Computed values

compound  symmetry  case  method  remark  result
Ga2O3  C2/m  cleavage on the (101) plane, β-gallia-type structure, axes b < c < a, β = 104°, a corrugated cut whose sides interlock by 1.27 Å, with Ga outermost on both sides  r2SCAN  this cut was chosen for its relaxed work, and a flat one may break fewer bonds  rigid separation energy (at a rigid opening of 0.15 Å) 0.257 J/m²; rigid separation energy (at a rigid opening of 0.3 Å) 0.820 J/m²; rigid separation energy (at a rigid opening of 0.45 Å) 1.485 J/m²; rigid separation energy (at a rigid opening of 0.6 Å) 2.150 J/m²; rigid separation energy (at a rigid opening of 0.8 Å) 2.952 J/m²; rigid separation energy (at a rigid opening of 1.05 Å) 3.767 J/m²
the aqueous cleavage of the Ge-O bond of Ge(SiH3)3-OH (a cluster model of SiGe) by water  -  3 further explicit waters, in pure water, direct path with no adduct  PBE0-D3(BJ)/SMD//B3LYP-D4  this method missed its lab check; the change with temperature is unreliable  log10 of the Eyring rate per bond in s⁻¹ (80 °C, in pure water) -4.5; log10 of the Eyring rate per bond in s⁻¹ (160 °C, in pure water) -2.9
N_C near the interface of SiO$_{2}$ with the polar (0001) and (000-1) faces of 4H-SiC  -  within the 4H-SiC layer, 3.9 Å from its Si-polar (0001) face adjoining SiO$_{2}$ at interface 1, site bonded to 4 Si  HISS  one site in one model; the same calculation in HSE06 missed its lab check  transition level above valence band of 4H-SiC (+1/-1) 3.61 eV
clean (111) surface of rhodium  -  I atom (in I3Ti; bonded to Ti, and to 3 Rh of the surface; one of 2 alike) of reacted TiI4 (split into I3Ti (on Rh) and I (on Rh)), 1.01 nm⁻² coverage  r2SCAN ΔSCF on r2SCAN+rVV10 geometries  its lab check passed, but had no case like this; other products may be lower  core-level I 3d5/2 binding energy (from the Fermi level, calibrated to one measured line) 619.82 eV
ditungsten carbide  P$\bar{3}$1m  Sc diffusing by the vacancy mechanism, substitutional on the W site, paired with V_W  PBEsol on r2SCAN geometries  the same calculation in r2SCAN missed its lab check  activation energy of diffusion at a fixed vacancy concentration 3.21 eV
Al(Me-amd)I2 on the Al-terminated Ni$_{2}$Al$_{3}$(10$\bar{1}$1) slab  -  Me-amd: N,N'-dimethylacetamidinate  optB88-vdW//rev-vdW-DF2  the same calculation in rev-vdW-DF2 missed its lab check; an adsorbate has partly split; some starts fell apart, so it may be short-lived  adsorption energy (negative if bound) -2.88 eV; formation energy (against Al(s), CH4(g), NH3(g), HI(g) and H2(g)) -2.01 eV
3C-silicon carbide  -  Ru-for-Si substitution, μ$_{tot}$(q = +1) = 1 μB, μ$_{tot}$(q = 0) = 0 μB  DD-r2SCAN + one-dimensional multiphonon theory with HSE06 coupling  other routes probably dominate; such values missed their lab check badly, and real capture can be far faster  direct multiphonon capture cross-section at 300 K (hole capture at charge 0) 3.2e-24 cm²
gas-phase oxidative addition Rh(C2H4)Cp + GeH4 → RhH(C2H4)(GeH3)Cp  -  -  r2SCAN-D4//ωB97X-D3(BJ)  the same calculation in ωB97M-V missed its lab check on transition metals' reaction enthalpies  reaction enthalpy at 298 K -180.5 kJ/mol
V atom occupying an Ti site in amorphous TiB$_{2}$  -  avg. over sites  r2SCAN  a learned potential made the glass  Bader charge of V 1.11 e; Bader volume of V 9.9 Å³; magnetic moment of V 0.2 μB; distance from V to its nearest atom 2.19 Å
cubic indium(III) oxide  -  Ru-for-In substitution, In site in a shell of 6 O, mean radius 2.18 Å, charge states +1 and 0 with net moments of 2 μB and 1 μB respectively  HSE06  the carrier changes its orbital on the way; a real capture probably passes through an excited state; the host also self-traps holes; from an extrapolated curve; such barriers missed their lab check, and real ones can be far lower  classical capture barrier from the configuration-coordinate curves (hole capture at charge 0) 1.03 eV
AlH(CH$_{3}$)$_{2}$* dissociating to Al(CH$_{3}$)$_{2}$* + H* on Al/Ni-terminated NiAl(110) at 1.2 iPr-amd/nm²  -  1.64 nm² cell, iPr-amd: N,N'-diisopropylacetamidinate  rev-vdW-DF2  this method puts whole depositions too far uphill  reaction energy (each species adsorbed separately) -0.16 eV
tellurium-I  -  Fe at an interstitial site  r2SCAN+rVV10 with HSE06 band edges  an unsure finite-size correction; a lower state may be missing; spin-orbit coupling matters here, and is left out; less sure for a partly filled d or f shell; this method missed its lab check  transition level above valence band (+1/0) 0.59 eV; transition level below conduction band (+1/0) 0.03 eV
single interstitial W atom in a-Al$_{3}$O$_{3}$N  -  charge state q = +3, lowest-energy site per supercell, averaged over supercells  r2SCAN  a learned potential made the glass  Bader charge of W 1.70 e; net spin moment 2 μB
monoclinic hafnia  -  F at an interstitial site paired with a Nb-for-Hf substitution, charge +1, spin 1/2, about C1 symmetry, nucleus: Hf with 7 O at 2.05 to 2.26 Å, 3.01 Å from the atom with the most spin  PBEsol on HSE06 geometries  the isotropic part lacks core polarization  isotropic ¹⁷⁷Hf hyperfine coupling a -3.71 MHz; axial ¹⁷⁷Hf hyperfine coupling b (A∥ = a + 2b) -0.15 MHz
amorphous indium-zinc oxide (5:1 In:Zn)  -  In atom (bonded to 6 O; 3.82 Å from the defect) at an O vacancy (charge 0; the missing O was bonded to 1 In and 2 Zn; nearest metals Zn at 1.6 Å, Zn at 1.6 Å, In at 1.8 Å, In at 3.1 Å and In at 3.6 Å)  r2SCAN  not checked against measurements; a learned potential made the glass; with the core hole its sign may differ  initial-state In 1s binding-energy shift (relative to its element's mean in the defect-free film) 0.02 eV; initial-state In 1s binding-energy shift (relative to the same atom without the defect) -0.07 eV
(101) surface of α-cristobalite SiO$_{2}$ with 4.9 Q³ silanols per nm²  -  reaction Ge-O-H* + Sn(NMe2)4 → Ge-O-Sn(NMe2)3* + HNMe2 (next cycle's ligand exchange; following O-H* + GeCl4 → O-GeCl3* + HCl and then O-GeCl3* + H2O → O-GeCl2(OH)* + HCl and then O-GeCl2(OH)* + H2O → O-GeCl(OH)2* + HCl and then O-GeCl(OH)2* + H2O → O-Ge(OH)3* + HCl; the grafted Ge is bonded to one O of the surface), cell area 1.63 nm²  HSE06-D3(BJ)//r2SCAN+rVV10  -  lowest unoccupied level of the slab (after the step, with any gaseous product gone, relative to vacuum) -1.42 eV
aqueous oxidation of the Si-Si bond of SiH2-SiH2 in the ring SiH2(SiH2)5 (a cluster model of amorphous silicon) by peracetic acid  -  extra explicit H2O: 3, etchant: 1 mol/L, mechanism: one-step oxidation  r2SCAN-D4/SMD//B3LYP-D4  this method missed its lab check; the change with temperature is unreliable  log10 of the Eyring rate per bond in s⁻¹ (80 °C, 1 mol/L of etchant) 0.2
Ru(0001), with a quarter layer of O in hcp hollows (2×2)  -  In atom (in C2H6In; bonded to 2 C, and to O of the surface) of the adsorbed product of the step InMe3 → InMe2* + Me*, coverage 0.99 per nm²  PBEsol ΔSCF on r2SCAN+rVV10 geometries  not checked against measurements; the product may have lower forms  core-level In 3d5/2 binding-energy shift (relative to In bonded to 3 C in gaseous InMe3, after adding the adsorbate-free surface's work function) 0.09 eV
fragmentation of surface-bound SiH$_{3}$N(CH$_{3}$)$_{2}$ into N(CH$_{3}$)$_{2}$ and SiH$_{3}$ adsorbates on Si-terminated NiSi$_{2}$(111) after preadsorption of 8.7 × 10¹⁴ Cl atoms/cm²  -  supercell area of 1.15 nm²  optB88-vdW//rev-vdW-DF2  the same calculation in rev-vdW-DF2 missed its lab check on clean surfaces' barriers; the surface itself rearranges  activation barrier from the adsorbed reactant 3.10 eV; energy of the transition state relative to the gas-phase reactant 2.56 eV
monoclinic ZrO2  P21/c  Co on Zr's site, charge -1, spin 2, about C1 symmetry, nucleus: Zr with 7 O at 2.05 to 2.29 Å, 3.82 Å from the atom with the most spin  HSE06  -  net spin on the atom (in its Voronoi cell) 0.010 electrons; net s spin on the atom (in its PAW sphere) 0.004 electrons; net p spin on the atom (in its PAW sphere) 0.001 electrons; net d spin on the atom (in its PAW sphere) 0.006 electrons; net f spin on the atom (in its PAW sphere) 0.001 electrons
titanium monosilicide  Pnma  Ga-for-Si substitution  r2SCAN  not checked against measurements  solution energy (against bulk Ga and bulk Si) 0.53 eV
clean wurtzite ZnO(10$\bar{1}$0)  -  ordered monolayer of the sulfonic acid C18H38O3S (R-SO3H → RSO3* + H*, R = octadecyl, H* on a surface anion), grafting density 3.98 molecules/nm², 2 per simulation cell  rev-vdW-DF2  -  number of gauche bonds in the tails 0 per cell; mean number of bonds to the surface 1.5 per molecule; mean bond length from the molecule's O to the surface's Zn 1.99 Å
gaseous WOCl3  -  name: trichlorooxotungsten  G0W0@ωB97X-D3(BJ)//ωB97X-D3(BJ)  not checked against measurements  binding energy of occupied level 7 (counted from the highest, with levels of like energy grouped) 13.2 eV; binding energy of occupied level 8 (counted from the highest, with levels of like energy grouped) 13.3 eV; binding energy of occupied level 9 (counted from the highest, with levels of like energy grouped) 13.6 eV; binding energy of occupied level 10 (counted from the highest, with levels of like energy grouped) 14.1 eV; binding energy of occupied level 11 (counted from the highest, with levels of like energy grouped) 14.5 eV; binding energy of occupied level 12 (counted from the highest, with levels of like energy grouped) 14.6 eV
aluminum nitride  -  Pt-for-Al substitution, charge -2, spin 1/2, about C1 symmetry, nucleus: Pt with 3 N at 2.06 to 2.18 Å, part of the defect and with the most spin  PBEsol on HSE06 geometries  -  net spin on the atom (in its Voronoi cell) 0.532 electrons